Simulation summary

Q: What does DFT (LDA) give for tetragonal AuZr$_{2}$ (001) [I4/mmm, tetragonal] (5.7 Å slab)?
A: The density of states within about 0.2 eV of the Fermi energy is 1.786 states/eV per atom.

Task: estimate the PBE+D3(BJ) result for a sheet of ZrSnTe4 [P2/m] (2 layers) (remark: doubtful: the k-mesh, or the interpolation on it, may be too coarse).
Answer: density of states within about 0.2 eV of the Fermi energy 0.341 states/eV per atom

Q: What does DFT-PBEsol give for orthorhombic Sn$_{2}$TiZr (100) [Pmn2$_{1}$, orthorhombic] (8.5 Å slab)?
A: The density of states within about 0.2 eV of the Fermi energy is 0.846 states/eV per atom.

Q: What does DFT (LDA) give for tetragonal AsIn$_{3}$P$_{2}$ (100) [I4/mmm, tetragonal] (5.9 Å slab)?
A: The density of states within about 0.2 eV of the Fermi energy is 0.785 states/eV per atom.

Task: estimate the DFT-PBEsol result for monoclinic GeSiZr [C2/c, monoclinic].
Answer: density of states within about 0.2 eV of the Fermi energy 0.320 states/eV per atom

Task: estimate the DFT (LDA) result for a nanosheet of trigonal S$_{2}$Ti [P$\bar{3}$m1, trigonal] (2 ML) (remark: doubtful).
Answer: density of states within about 0.2 eV of the Fermi energy 0.168 states/eV per atom

Q: What does DFT-PBEsol give for the (11-20) surface of PdNiBi2 [P-3m1] (4.3 Å film)?
A: The density of states within about 0.2 eV of the Fermi energy is 0.541 states/eV per atom.

Q: What does DFT-PBE give for tetragonal Co$_{2}$Pd (110) [I4/mmm, tetragonal] (9.4 Å slab)?
A: The density of states within about 0.2 eV of the Fermi energy is 1.039 states/eV per atom, the degree of spin polarisation around E$_{F}$ is -73.44 % and the largest on-site spin moment is 2.012 μB.

Task: estimate the DFT-PBEsol result for orthorhombic MoP$_{2}$ (100) [Cmc2$_{1}$, orthorhombic] (9.4 Å slab).
Answer: density of states within about 0.2 eV of the Fermi energy 0.582 states/eV per atom

Task: estimate the DFT (LDA) result for Pt2Mo-type Ni$_{2}$V [Immm, orthorhombic].
Answer: density of states within about 0.2 eV of the Fermi energy 0.866 states/eV per atom and average Fermi velocity 3.479 10⁵ m/s

Task: estimate the DFT-PBEsol result for orthorhombic CoFe (010) [Cmmm, orthorhombic] (8.0 Å slab).
Answer: density of states within about 0.2 eV of the Fermi energy 0.992 states/eV per atom, degree of spin polarisation around E$_{F}$ -66.27 % and largest on-site spin moment 2.798 μB

Q: What does DFT-PBE give for the (100) surface of FeB-type TiSi [Pnma] (9.8 Å film)?
A: The density of states within about 0.2 eV of the Fermi energy is 0.584 states/eV per atom.

Task: estimate the DFT-r2SCAN result for tetragonal NNbTa (100) [P4/nmm, tetragonal] (6.3 Å slab).
Answer: density of states within about 0.2 eV of the Fermi energy 0.680 states/eV per atom

Task: estimate the RPBE result for tetragonal Cd$_{2}$SSe (110) [P4/mmm, tetragonal] (8.2 Å slab).
Answer: density of states within about 0.2 eV of the Fermi energy 0.090 states/eV per atom

Task: estimate the DFT-PBEsol result for a (0001) surface slab of Ag (t ≈ 12 Å, outermost Ag atoms replaced with Al).
Answer: density of states within about 0.2 eV of the Fermi energy 0.333 states/eV per atom

Task: estimate the DFT-PBE result for monoclinic HfSi$_{4}$Ti (001) [P2/c, monoclinic] (6.1 Å slab).
Answer: density of states within about 0.2 eV of the Fermi energy 0.677 states/eV per atom

Task: estimate the DFT-PBE result for tetragonal CrN$_{2}$Ti (110) [P4/mmm, tetragonal] (4.2 Å slab).
Answer: density of states within about 0.2 eV of the Fermi energy 0.405 states/eV per atom, degree of spin polarisation around E$_{F}$ -5.93 % and largest on-site spin moment 2.253 μB

Q: What does DFT (LDA) give for alpha-Fe (001) (9.9 Å slab)?
A: The density of states within about 0.2 eV of the Fermi energy is 1.330 states/eV per atom, the degree of spin polarisation around E$_{F}$ is -10.63 % and the largest on-site spin moment is 2.842 μB.

Q: What does DFT-PBEsol give for cubic Co (001) [Fm$\bar{3}$m, cubic] (14.0 Å slab)?
A: The density of states within about 0.2 eV of the Fermi energy is 1.159 states/eV per atom, the degree of spin polarisation around E$_{F}$ is -74.24 % and the largest on-site spin moment is 1.799 μB.

Q: What does DFT-PBE give for rhombohedral SiSn [R$\bar{3}$m, rhombohedral]?
A: The density of states within about 0.2 eV of the Fermi energy is 0.233 states/eV per atom.

Task: estimate the DFT (LDA) result for a nanosheet of rhombohedral InSbTe$_{3}$ [R3m, rhombohedral] (2 ML) (remark: doubtful).
Answer: density of states within about 0.2 eV of the Fermi energy 0.132 states/eV per atom

Q: What does DFT-PBE give for orthorhombic RuSiTi (001) [Pnma, orthorhombic] (7.2 Å slab)?
A: The density of states within about 0.2 eV of the Fermi energy is 1.068 states/eV per atom.

Q: What does DFT (LDA) give for orthorhombic GaIn$_{2}$Te$_{3}$ (100) [Immm, orthorhombic] (4.3 Å slab)?
A: The density of states within about 0.2 eV of the Fermi energy is 0.506 states/eV per atom.

Task: estimate the DFT (LDA) result for the (111) surface of NiSi2 [Fm-3m] (18.7 Å film).
Answer: density of states within about 0.2 eV of the Fermi energy 0.314 states/eV per atom

Q: What does DFT-PBE give for monoclinic MoSi$_{4}$W (010) [P2$_{1}$/m, monoclinic] (9.1 Å slab)?
A: The density of states within about 0.2 eV of the Fermi energy is 0.489 states/eV per atom.

Task: estimate the DFT-r2SCAN result for orthorhombic NiPtSi$_{2}$ [Pmc2$_{1}$, orthorhombic].
Answer: density of states within about 0.2 eV of the Fermi energy 0.234 states/eV per atom

Q: What does DFT-r2SCAN give for orthorhombic CoFe$_{2}$Ni (001) [Cmcm, orthorhombic] (8.1 Å slab)?
A: The density of states within about 0.2 eV of the Fermi energy is 0.452 states/eV per atom, the degree of spin polarisation around E$_{F}$ is -55.77 % and the largest on-site spin moment is 3.115 μB.

Q: What does vdW-DF-C09 give for trigonal As$_{2}$CoNi (11$\bar{2}$0) [P$\bar{3}$m1, trigonal] (7.2 Å slab)?
A: The density of states within about 0.2 eV of the Fermi energy is 0.634 states/eV per atom.

Q: What does DFT-r2SCAN give for monoclinic CoPd (100) [C2/m, monoclinic] (17.4 Å slab)?
A: The density of states within about 0.2 eV of the Fermi energy is 0.854 states/eV per atom, the degree of spin polarisation around E$_{F}$ is -70.07 % and the largest on-site spin moment is 2.220 μB.

Q: What does DFT-PBE give for the (0001) surface of C40 TaSi2 [P6422] (4.4 Å film)?
A: The density of states within about 0.2 eV of the Fermi energy is 0.605 states/eV per atom.

Q: What does r2SCAN+rVV10 give for PdNiGe2 [Pmn21]?
A: The density of states within about 0.2 eV of the Fermi energy is 0.304 states/eV per atom.

Task: estimate the DFT-PBEsol result for trigonal In$_{3}$Ni$_{2}$ (10$\bar{1}$0) [P$\bar{3}$m1, trigonal] (11.3 Å slab).
Answer: density of states within about 0.2 eV of the Fermi energy 0.499 states/eV per atom